Simulation summary

## BInP₂ in Pmc2₁
PBEsol results
lowest zone-centre optic mode frequency (negative when imaginary): 37.76 cm^-1